r2SCAN+rVV10 predicts that the etch step (*Si)2SiF2 + HCl(g) → (*Si)SiClF2 + *SiH (HCl breaking the Si-Si back bond; once the site has reacted with 1 HF) on H-terminated Si(111) with one H per top-layer Si atom (1.15 nm² cell) (remark: not checked against measurements) has an E_ads of the reactant prior to reaction (more negative = stronger binding) of -0.21 eV and an energy of the product relative to the separated reactants of -0.68 eV.
r2SCAN+rVV10 predicts that the etch step (*O)2SiF(OH) + HF(g) → (*O)SiF2(OH) + *OH (HF breaking the Si-O back bond) on OH-terminated a-SiO₂, 4.1 OH/nm² (at a site where one Si atom starts bonded to F at 1.59, O at 1.59, O at 1.61, O at 1.63 Å, 1.45 nm² cell) (remark: not checked against measurements; one patch of a glass that a learned potential made; one site of one small amorphous model; the reference surface relaxed to a lower form; the surface is metastable, as it has a lower form) has an E_ads of the reactant prior to reaction (more negative = stronger binding) of -0.79 eV, an energy of the product relative to the separated reactants of -0.42 eV and a minimum ΔE_rxn over the sites sampled (separated reactants → product) of -0.73 eV.